Calculated properties

crystal  space group  system  functional  remark  result
cubic diamond (carbon)  -  S–vacancy pair (V(C)–S(C)), charge -2, atom: S with 6 C at 2.00 Å, part of the defect  PBEsol ΔSCF on r²SCAN geometries  such values missed their lab check, which had only other elements; one k-point can split like atoms by about 0.3 eV  S 2p core-level binding energy shift relative to substitutional S on the C site in charge state +2 -7.75 eV
rock salt AlN with Mg on 25% of the cation sites and V on 12.5% of the cation sites  -  stress-free, one quasi-random Al30Mg12V6N48 cell  r²SCAN+rVV10  -  N effective coordination number 5.6; average first-shell bond length of N 2.037 angstrom
Mo₂C (dimolybdenum carbide)  No. 60  Li impurity, chemical potentials bounded by the elemental phases or spontaneous vacancy formation, competing compounds not considered  r²SCAN  this method missed its lab check  activation energy for Mo-vacancy-mediated diffusion at equilibrium under Mo-rich conditions, referenced to the most stable site 5.13 eV; C-rich equilibrium activation enthalpy of diffusion via V_Mo, with its most stable site as the zero of energy 4.88 eV
amorphous phase of GeS₂  -  one NH3 molecule, most stable site in a single supercell, center 2.14 Å from the nearest unperturbed host atom, shortest guest–host distance d(N–Ge) = 1.99 Å  rev-vdW-DF2 on r²SCAN+rVV10 geometries  not checked against measurements; a learned potential made the glass; bonds of the glass change  solution energy E_sol (gas-phase reference, negative = bound) -0.82 eV
ZnS (zinc sulphide)  No. 216  Te_S at the ISF on the (111) plane, charge state 0  PBEsol on r²SCAN geometries  not checked against measurements  E_seg at the site nearest the fault plane, negative for binding -0.007 eV; minimum segregation energy among sites near the fault, negative if attractive -0.007 eV
a bilayer of ZrSSe (S-Zr-Se from the bottom) in AbC CbA stacking  -  sites lettered from the bottom, anions in capitals  HSE06-D3(BJ) on r²SCAN+rVV10 geometries  not checked against measurements; sensitive to the layer spacing, which this method didn't relax  total energy relative to the AbC AcB stacking 105.58 meV per unit cell
bixbyite indium(III) oxide  No. 206  La replacing In (La(In)), In site with C2 symmetry, charge state +2, free-carrier scattering neglected, defect concentration 1 × 10²⁰ cm⁻³  HSE06 (partly with r²SCAN force constants) + T-matrix and Boltzmann transport  the same calculation in r2SCAN missed its lab check on dopants that give free carriers; the defect's scattering is probably a little low  average rate of phonon scattering by defects at 0.5 THz from bond-stiffness changes alone 0.37 ns⁻¹; average rate of phonon scattering by defects at 1 THz from bond-stiffness changes alone 7.7 ns⁻¹; average rate of phonon scattering by defects at 1.5 THz from bond-stiffness changes alone 66 ns⁻¹; average rate of phonon scattering by defects at 2 THz from bond-stiffness changes alone 110 ns⁻¹; average rate of phonon scattering by defects at 3 THz from bond-stiffness changes alone 120 ns⁻¹; average rate of phonon scattering by defects at 4 THz from bond-stiffness changes alone 100 ns⁻¹
amorphous InGaZnO₄ with a low mass density of 4.75 g cm⁻³  -  O atom (bonded to 2 In and 1 Zn; 2.22 Å from the defect) at interstitial H (charge -1; as a hydroxyl; nearest metals In at 2.5 Å, Zn at 2.7 Å, Zn at 2.7 Å, In at 3.6 Å and Ga at 3.6 Å)  HSE06 on r²SCAN geometries  such values missed their lab check; a learned potential made the glass; metals trap two of the electrons, and in HSE06 such forms are almost never as stable as charge +1  ¹⁷O C_Q 5.32 MHz
gas-phase dissociative electron attachment e⁻ + MoOCl(NEtMe) → MoOCl⁻ + NEtMe  -  -  CCSD(T)//ωB97X-D3(BJ)  not checked against measurements; some of this molecule's thresholds have a large triples correction; a ground state's spin is unsure  minimum energy thermochemically required for the reaction at 0 K 1.93 eV
β-Ga2O3  C2/m  C on O's site next to Fe on Ga's site, charge +1, spin 2, on the Ga site with 6 O at a mean 2.00 Å and the O site with 3 Ga at a mean 1.87 Å, about Cs symmetry, nucleus: O with 3 Ga at 1.87 to 2.09 Å and 1 Fe at 2.01 Å, 2.01 Å from the atom with the most spin  r²SCAN on HSE06 geometries  may be spin-contaminated  eQV_zz/h at the ¹⁷O nucleus -2.35 MHz; local spin population from Voronoi analysis 0.095 electrons
hydroxyl-terminated α-Al₂O₃(0001) (15.3 μ-OH/nm²)  -  band of the rock of CH3 bonded to Si (mixed with the antisymmetric Si-C stretch of CH3 bonded to Si; the 3rd highest in wavenumber of 3 such; 2 modes per cell) at the reacting site before the step O-SiMe3* + AlMe3 → O-AlMe2* + SiMe4 (earlier: SiMe3(NMe2) binds at O-H and loses NMe2 as HNMe2), in-plane cell area of 1.4 nm²  r²SCAN+rVV10  such values missed their lab check in r2SCAN+rVV10  intensity-weighted ⟨ν̃_harm⟩ 660 cm⁻¹
Zn2SnO4 (P4122) with F on 6.25% of the O sites (3.1×10²¹ cm⁻³)  -  periodic array of neutral dopants, site beside 3 Zn and 1 Sn, at the undoped r2SCAN lattice, site symmetry 1  r²SCAN  not checked against measurements; another form is close in energy, and other methods may prefer it  average F nearest-neighbor distance 2.220 angstrom; minimum nearest-neighbour distance of F 2.100 angstrom; longest first-neighbour distance around the fluorine atom 2.359 angstrom; F off-centering distance 0.15 angstrom; average bond length of the replaced host atom before doping 2.042 angstrom; mean stress-free linear lattice strain 0.734 %
RhSi  Pnma  Ge migration by the vacancy mechanism, on Si's site, paired with a vacancy of Si, axes b < a < c  optB86b-vdW on r²SCAN geometries  not checked against measurements  solute–vacancy binding energy (positive = attractive) 0.09 eV
a-GaZnO (Ga:Zn = 2:1)  -  O atom (bonded to 1 Ga and 2 Zn; 3.10 Å from the defect) at interstitial H (charge -1; as H on metal; nearest metals Ga at 1.6 Å, Zn at 2.1 Å, Zn at 2.8 Å, Ga at 2.9 Å and Zn at 3.5 Å)  LAK on r²SCAN geometries  such values missed their lab check; a learned potential made the glass; usually not the lowest form at this charge; includes a lasting rearrangement of the glass  ¹⁷O C_Q 5.31 MHz
amorphous In-Ga oxide (In:Ga = 2:1)  -  In atom (with a share of the trapped electrons; neighbours O at 2.10, 2.15, 2.24 and 2.41 Å; nearest metal In at 2.81 Å; 2.6 Å from the defect) at interstitial H (charge -1; as a hydroxyl; nearest metals Ga at 2.4 Å, In at 2.5 Å, In at 2.6 Å, In at 2.6 Å and In at 2.9 Å)  r²SCAN  such values missed their lab check, which had only other elements; a learned potential made the glass; it may ionize in a larger cell; metals trap two of the electrons, and in HSE06 such forms are almost never as stable as charge +1  nuclear quadrupole interaction constant C_Q(¹¹⁵In) -321 MHz; quadrupole asymmetry parameter η 0.65
gas-phase dissociation GeF(hmds) → Ge(hmds) + F  -  hmds: bis(trimethylsilyl)amido  B2GP-PLYP-D3(BJ)//ωB97X-D3(BJ)  not checked against measurements  energy required to break the bond at T = 0 K 5.53 eV
Ru(0001) with one fcc-bound H atom per top-layer Ru atom  -  C atom (in a molecule with no bond to the surface; bonded to 3 H and Si; one of 3 alike) of intact adsorbed SiMe3(NMe2), surface concentration Γ = 0.99 nm⁻²  r²SCAN on r²SCAN+rVV10 geometries  the hole is probably overscreened in this small cell  Bader charge of C with the core hole (hole charge included) -1.42 e; extra electrons in the adsorbate's Bader volumes with the core hole relative to the ground state (overestimate of charge transfer) 0.21
o-hafnia  No. 29  In replacing Hf (In(Hf)), M_tot = 1 μ_B at q = -2, M_tot = 0 μ_B at q = -3  HISS  one charge is never the lowest (negative U); the same atoms are lower as another defect; such values missed their lab check  emission linewidth at 0 K for hole capture by the -3 charge state 0.52 eV
Si(100)-(2×1) surface with every surface dimer terminated by one Cl per atom  -  etch step Cl(g) → Cl (on its neighbour Si), with the surface's Si-Si parted (the first reaction of Cl• near the C-Si back bond of (*Si)2CCl2; once the site has reacted with 1 Cl2; C in place of the reacting Si atom), surface area of 1.18 nm² per cell  r²SCAN+rVV10  not checked against measurements; includes the strain of a crowded layer; without the halogen atom's spin-orbit coupling  adsorption energy before reaction (negative if bound) -0.35 eV
amorphous oxide with a metal composition of In:Ga:Zn = 4:1:1  -  O atom (bonded to 3 In; to 3 In and 1 Zn without the defect; 2.28 Å from the defect) at an O vacancy (charge +2; the missing O was bonded to 3 In; nearest metals In at 2.3 Å, In at 2.4 Å, In at 2.8 Å, In at 3.6 Å and In at 3.6 Å)  r²SCAN  not checked against measurements; a learned potential made the glass; includes a lasting rearrangement of the glass; without the cell's charged background, about 0.2 eV higher per unit of positive charge; with the core hole its sign may differ  O 1s binding energy shift in the initial-state approximation, relative to the O mean in the pristine film -0.13 eV; initial-state chemical shift of the O 1s XPS binding energy from the same atom's defect-free value 0.34 eV
reaction RuCl2(CO)3* → RuCl2(CO)2* + CO* on Ru/Si-terminated CsCl-type RuSi(110) precovered with 3.1 N(CH3)2 per nm²  -  in-plane cell area 0.97 nm²  harmonic transition-state theory on RPBE//rev-vdW-DF2  the surface itself rearranges; the layer rearranges into a higher form than its reference, and a lower one may exist; may be too fast, as any rise to the separated fragments isn't counted; further bonds break past the saddle  log10(k1/s⁻¹), forward step, T = 200 °C 7.9; log10(k1/s⁻¹), forward step, T = 300 °C 8.7; log10(k1/s⁻¹), forward step, T = 400 °C 9.3; decadic logarithm of the reactive sticking coefficient at 300 °C in the absence of blocking by the layer -10.1
perovskite (SrHfO₃)_8 containing 1 substitutional C at Hf positions  -  fully relaxed, space group P1  r²SCAN+rVV10  not checked against measurements  O character of the VBM 0.93; Hf-projected weight of the conduction band edge 0.75; Sr-projected weight of the conduction band edge 0.11; O-projected weight of the conduction band edge 0.10
shorted FeCAP made of (111)-oriented Pca21 HfO₂ and Ru(0001) electrodes  -  6 cation planes thick, hcp Ru strained to fit the film, abrupt single-domain model, polarization counted from cubic fluorite, with 1/2 O removed and 1/2 N added for each outermost cation at its top interface, polarized away from the top interface  PBEsol with a finer k-mesh on r²SCAN+rVV10 geometries  not checked against measurements; includes any change in the interface's reconstruction  energy change from the stoichiometric interface (relative to O2 and N2 at 0 K, uncorrected) 2.04 eV per O replaced
amorphous oxide with a metal composition of In:Ga:Zn = 1:1:2  -  O atom (neighbours Ga at 1.83 Å (which has 4 O), Zn at 1.89 Å (3 O), In at 2.11 Å (5 O); 3.67 Å from the defect) at an O vacancy (charge +2; the missing O was bonded to 1 In and 2 Zn; nearest metals Zn at 2.0 Å, Zn at 2.4 Å, In at 2.7 Å, Ga at 3.1 Å and Ga at 3.5 Å), broadening width 1 eV, energies corrected to reproduce the experimental peak in ZnO  LAK with a full core hole on r²SCAN geometries  such values missed their lab check; a learned potential made the glass  location of the 5th of 5 maxima in the O K-edge absorption cross-section 542.6 eV
diamond-cubic germanium  No. 227  N-C pair (N(Ge)–C(Ge)), at the measured lattice, charge 0, spin 1/2, about C3v symmetry, nucleus: Ge with 4 Ge at 2.45 Å, 5.78 Å from the atom with the most spin, mean of 3 alike  DD-PBE0 on HSE06 geometries  the isotropic part lacks core polarization  ⁷³Ge Fermi contact hyperfine interaction -2.84 MHz; ⁷³Ge dipolar hyperfine constant T (A∥ = a_iso + 2T) -0.87 MHz
GaAs(100)-(2×2), ending in As dimers with one H each  -  C atom (in C5H16NSi, which has no bond to the surface; bonded to 3 H and Si; C-Si 1.85 Å; one of 2 alike) of reacted SiMe3(NMe2) (turned into C5H16NSi (with H from the slab, with no bond to the surface)), surface concentration Γ = 0.78 nm⁻²  PBEsol ΔSCF on r²SCAN+rVV10 geometries  not checked against measurements; other products may be lower  C 1s BE shift referenced to C attached to 3 H and one Si in TMSDMA vapor -0.02 eV
wet-etch step in which HF in water breaks the Zr-O bond of the ZrO₂ cluster model Zr(OH)₃-OZr(OH)₃  -  4 additional explicit waters, etchant concentration 1 mol/L, via initial coordination of the entering group to the metal  ωB97M-V/SMD//B3LYP-D4  this method missed its lab check; includes the metal's uptake of water; the metal may hold too few waters; forms with a further bridge, which can be much lower, were left out  electronic energy of the reactant complex relative to the isolated reactants -166.4 kJ mol⁻¹; relative electronic energy of TS1 (Zr–F bond forming, separated reactants = 0) -148.6 kJ mol⁻¹; electronic energy of the first intermediate (bond intact, new non-water ligand on the metal) relative to the separated reactants -212.0 kJ mol⁻¹; ΔE_elec of transition state TS2 (2-fold H transfer) vs. separated reactants -161.1 kJ mol⁻¹; electronic energy, with respect to the isolated reactants, of the second intermediate with the bond unbroken and a new group other than H2O bound to the metal centre -217.1 kJ mol⁻¹; TS3 electronic energy relative to the sum of the isolated reactant energies (2-fold H transfer) -151.4 kJ mol⁻¹
cubic scandia  -  vacancy-Zr pair (V(Sc)–Zr(Sc)), in the lowest-lying minimum on its diffusion path  r²SCAN  a rival form or path lies close; not checked against measurements  relaxation volume (charge state -2, electron reservoir at the VBM) 8.8 Å^3; relaxation volume of the defect with charge -2, electron chemical potential at the CBM 6.1 Å^3
SnS₂ (tin(IV) sulfide)  No. 164  1T, tension along [2-1-10], other stresses relaxed  r²SCAN+rVV10  past the first instability in r2SCAN+rVV10  energy relative to the unstrained structure at 17.5% tensile strain 162.3 meV per atom; energy relative to the unstrained structure at 20% tensile strain 198.2 meV per atom; energy relative to the unstrained structure at 22.5% tensile strain 235.0 meV per atom; energy relative to the unstrained structure at 25% tensile strain 272.2 meV per atom; energy relative to the unstrained structure at 27.5% tensile strain 309.4 meV per atom; energy relative to the unstrained structure at 30% tensile strain 346.2 meV per atom
Ru-doped Σ5 (001) twist grain boundary in fcc Ir  -  one impurity atom per 0.74 nm²  r²SCAN  not checked against measurements  FS segregation energy with the solute in its most stable site on either fracture surface, substitutional site in bulk Ir as zero (negative = bound) -0.07 eV
CoSi (cobalt monosilicide)  No. 198  V_Co–Br complex, Br coordinated by 7 Si and 6 Co, vacancy formation energy included, Br from HBr releasing H₂, removed Co referenced to elemental Co  r²SCAN+rVV10 on rescaled r²SCAN geometries  not checked against measurements  solution energy E_sol excluding zero-point energy 8.64 eV; energy of solution corrected for zero-point vibrations using r2SCAN frequencies 8.64 eV
a Ga dangling bond (backed by three N) with Ge in place of the Ga near the interface of SiO2 on the polar faces of GaN  -  0.6 Å into the GaN from interface 1, the Ga face, (0001), of GaN against SiO2  HSE  one site in one model; this method missed its lab check  one third of the trace of the 73Ge hyperfine tensor A, atom with the most spin, charge state +1 -436.1 MHz